## Ga₄N₂PAs (P3m1, No. 156)
PBE results
unit-cell parameter a: 3.594 angstrom
c: 11.92 angstrom

## ZrTiN₂ (R3̄m, No. 166)
LDA results
DOS within ~0.4 eV of EF: 0.412 states/eV per atom

## TiHfCN (R3m), (11-20) surface, 7.8 Å film
PBEsol results
mean NN distance: 2.087 angstrom
film thickness t from the outermost nuclear positions: 6.272 angstrom
minimum distance between any two atoms: 1.995 angstrom

## Sc₅In₂N₇ (C2/m, No. 12), neutral nitrogen vacancy (next to 1 In and 5 Sc), 42-site supercell, all Δμ = 0 relative to the elemental phases
PBE results
formation enthalpy: 2.66 eV

## 2H-WSSe (P6₃mc, No. 186)
PBE+D3(BJ) results
unit-cell parameter a: 3.214 angstrom
c: 12.43 angstrom

## B11 TiAg (P4/nmm, No. 129)
RPBE results
DOS within ~0.2 eV of EF: 0.442 states/eV per atom
mean Fermi velocity ⟨vF⟩: 4.120 10⁵ m/s

## KAgSb₂S₄(100) (C2, No. 5), t_film = 10.2 Å
r2SCANh results
calculated band gap: 2.25 eV

## CoPdGeSi (P21), (100) surface, 4.7 Å film
PBEsol results
electron work function: 4.76 eV

## TiTaAlC (P3̄m1, No. 164), zinc on the aluminum site, 1 of 8 replaced
optB86b-vdW results
remark: doubtful: it includes the strain energy of another functional's geometry
substitution energy E_sub: 0.69 eV

## manganese(II,III) oxide (Mn₃O₄) (I4₁/amd, No. 141), neutral hydrogen interstitial, simulation box of 28 atoms
PBEsol results
remark: doubtful: the moment doesn't fit the electron count, so bands are partly filled on this k-mesh
calculated energy separation between the highest filled and lowest empty states: 0.000 eV

## Ge₂SbAuTe₅(112̄0) (P3m1, No. 156), t_film = 8.6 Å
PBE results
electron affinity: 4.29 eV

## SnSi₃C₄ (P4̄3m, No. 215), neutral silicon antisite on the carbon site, simulation box of 32 atoms
HSE06+D3(BJ) results
calculated largest Eg near the Fermi energy: 1.425 eV
calculated energy separation between the highest filled and lowest empty states: 1.425 eV

## CsCl-type ruthenium aluminide(110), t_film = 12.6 Å
PW91 results
remark: doubtful: it includes the strain energy of another functional's geometry
surface energy per unit area: 2.21 J m⁻²

## FeNi (Pm3̄m, No. 221)
WC results
remark: doubtful: it includes the strain energy of another functional's geometry
mixing energy relative to Fe and Ni in the Im3̄m structure: 53.34 meV atom⁻¹

## Pt2AgZn (Pmmm), neutral H interstitial, under +1% of biaxial strain in the (100) plane ({100} on the underlying tetragonal axes), 32-atom cell
PBEsol results
maximum host-atom displacement: 0.073 angstrom

## MnP-type nickel monosilicide(001), t_film = 13.8 Å
r2SCAN results
electron work function: 4.51 eV
measured: NiSi (Pnma): work function 4.7 eV